crystal	space group	functional	V/N [Å³ per atom]
ordered HgS$_{0.75}$Te$_{0.25}$	R3m	Stillinger-Weber (force field)	26.9